rev-vdW-DF2 gives an ordered monolayer of the amine C8H19N (R-NH2 → RNH2*, R = octyl) on adsorbate-free Cu(111) surface (surface density 4.55 molecules per nm², 1 in each cell) (remark: this kind of calculation missed its lab check; such changes were mostly too negative) a change in work function on coating of -2.81 eV.
rev-vdW-DF2 predicts that an ordered monolayer of the carboxylic acid C5H10O2 (R-COOH → RCOO* + H*, R = butyl, H* on a surface anion) on (001) face of bare monoclinic HfO2 (surface density 2.53 molecules per nm², 2 in each cell) (remark: this kind of calculation missed its lab check; such changes were mostly too negative; includes a rearrangement of the surface) has a change in work function on coating (the step in the vacuum level, with no band bending) of -1.71 eV.
BEEF-vdW on rev-vdW-DF2 geometries predicts that an ordered monolayer of the alcohol C12H26O (R-OH → RO* + ½ H2, R = dodecyl) on adsorbate-free W(110) surface (surface density 4.72 molecules per nm², 1 in each cell) (remark: this kind of calculation missed its lab check; such changes were mostly too negative) has a change in work function on coating of -2.32 eV.